DFT results

At the PBEsol level, the band of the Mo-C stretch of CH bonded to two C and Mo (mixed with the symmetric Mo-C stretch of CH bonded to two C and two Mo; one mode per cell) at the reacting site after the step C5H5* → C5H4* + H* (earlier: Cp is adsorbed alone) on bare (110)-oriented Mo (supercell cross-section 1.1 nm²) (remark: such values missed their lab check in r2SCAN+rVV10; the product may have lower forms) shows a harmonic vibrational frequency of 357 1/cm. At the PBEsol level, the band of the bend of OH bonded to two Hf (the lower in wavenumber of 2 such; one mode per cell) at the reacting site before the step O-H* + AlEt3 → O-AlEt2* + C2H6 on hydroxylated monoclinic HfO2(-111), with 2.3 terminal OH and 2.3 bridging OH per nm² (1.3 nm² cell) (remark: such values missed their lab check in r2SCAN+rVV10) shows a harmonic vibrational frequency of 1021 1/cm. According to rev-vdW-DF2, the band of the O-H stretch of hydrogen-bonded OH bonded to Si (the 3rd highest in wavenumber of 3 such; one mode per cell) at the reacting site after the step O-H* + HfCl4 → O-HfCl3* + HCl on 4H-SiC(0001) slab with one OH adsorbed on every first-layer Si atom (supercell cross-section 1.0 nm²) (remark: an idealized termination; the product may have lower forms) has a harmonic vibrational frequency of 3286 1/cm. According to r²SCAN, Si on Ge's site next to interstitial O in diamond-cubic Ge (Fd-3m) (at the measured lattice, charge 0, Cs symmetry, local vibrational mode: the highest of 4, shared by the defect's O and Si) has a harmonic frequency of 1020 1/cm, an ω$_{harm}$ (64-site cell, 1 k-point) of 1022 1/cm, a harmonic frequency with the defect's ²⁸Si replaced by ³⁰Si of 1013 1/cm and a harmonic frequency ω with the defect oxygen atom labeled as ¹⁸O instead of ¹⁶O of 975 1/cm. At the rev-vdW-DF2 level, the band of the C-H stretch of CH bonded to two C and Ru (5 modes per cell) at the reacting site after the step O-H* + RuCpEt(CO)2 → O-Ru(C5H5)(CO)2* + C2H6 on Q³ α-cristobalite SiO$_2$(101) surface (4.9 SiOH nm⁻²) (supercell cross-section 1.6 nm²) (remark: such values missed their lab check in r2SCAN+rVV10; the product may have lower forms) shows a harmonic vibrational frequency (intensity-weighted average) of 3160 1/cm. At the rev-vdW-DF2 level, the band of the in-plane vibration of H bonded to three Ru (the 3rd highest in wavenumber of 3 such; 2 modes per cell) at the reacting site after the step SiH2Cl* → SiH2* + Cl* (earlier: SiH2Cl2 dissociates at its bond to Cl) on bare (0001)-oriented Ru (supercell cross-section 1.0 nm²) (remark: such values missed their lab check in r2SCAN+rVV10; two H had left the Si atom beforehand, which the equation doesn't show; the product may have lower forms) shows a harmonic vibrational frequency (intensity-weighted average) of 737 1/cm. At the rev-vdW-DF2 level, the band of the symmetric Si-C stretch of CH3 bonded to Si (mixed with the bend of SiH bonded to three Si; one mode per cell) at the reacting site after the step Si-H* + SiMe3(NMe2) → Si-SiMe3* + HNMe2 on Si(111) with 100% of its topmost atoms present as Si–H (one H each) (supercell cross-section 1.2 nm²) (remark: the product may have lower forms) shows a harmonic vibrational frequency of 607 1/cm. At the HSE06 at r2SCAN's lattice level, the N-H pair ($\mathrm{N_{O}}$–$\mathrm{H_{i}}$) in cuprite Cu$_2$O (charge 0, Cs symmetry, local vibrational mode: the 2nd highest of 5, a bend or wag of H across its bond to N) (remark: the structure may be metastable in r2SCAN) shows a harmonic frequency of 882 1/cm. According to PBEsol, the band of the skeletal bend at N bonded to two C and Si (the higher in wavenumber of 2 such; one mode per cell) at the reacting site before the step O-H* + O-SiH2(NEt2)* → (O)2SiH2* + HNEt2 (earlier: SiH2(NEt2)2 binds at O-H and loses NEt2 as HNEt2) on amorphous InGaZnO$_4$ with 6.9 OH/nm² (supercell cross-section 1.2 nm²) (remark: such values missed their lab check in r2SCAN+rVV10; one small patch, and a learned potential made the glass) has a harmonic vibrational frequency of 484 1/cm. At the r2SCAN+rVV10 level, a gain peak (mostly the Si-H stretch of SiH2 bonded to two Si) in the infrared difference spectrum (after less before, reacting groups only, field normal to the surface, 20 cm-1 line width) of the step Si2H6(g) → Si2H5* + H* (at the two atoms of one dimer (bare Si and bare Si)) on 2×1 reconstruction of clean Si$_{0.75}$Ge$_{0.25}$(001) (supercell cross-section 2.4 nm²) (remark: the product may have lower forms) shows a harmonic vibrational frequency of 2178 1/cm. According to r²SCAN, the P-H pair ($\mathrm{P_{Te}}$–$\mathrm{H_{i}}$) in ZnTe (charge 0, C3v symmetry, local vibrational mode: the 2nd highest of 7 found about its light atoms, a bend or wag of H across its bond to P, 2-fold degenerate) (remark: the defect has a further local mode, which wasn't calculated) has a harmonic frequency of 523 1/cm, an ω$_{harm}$ (64-site cell, 1 k-point) of 549 1/cm and an ω$_{harm}$ (defect H → D) of 396 1/cm. According to r2SCAN+rVV10, the band of the C-C stretch of CH bonded to two C and Ru (the lower in wavenumber of 2 such; 2 modes per cell) at the reacting site after the step RuCp2 → C10H9Ru* + H* (RuCp2 dissociates at a C-H bond of a ring) on p(2×2)-O on Ir(111) at a quarter monolayer in fcc hollows (supercell cross-section 1.0 nm²) (remark: such values missed their lab check in r2SCAN+rVV10; the product may have lower forms) has a harmonic vibrational frequency (intensity-weighted average) of 1133 1/cm and a harmonic frequency with H replaced by D of 1081 1/cm.